DFT results

At the LAK on r2SCAN geometries level, Si3Ge in the P-4m2 structure with 6.25% substitution of Ge by Zn (7.5×10²⁰ cm⁻³) (ordered alloy phase, periodic dopants in the neutral charge state, undoped r2SCAN lattice vectors, spin-orbit effects omitted) (remark: not checked against measurements) shows an energy of the conduction valley at 0.33 of the way from Γ to Z relative to the band edge (undoped host) of 0.156 eV and a change on doping in the energy of the conduction valley at 0.33 of the way from Γ to Z relative to the band edge of -0.020 eV.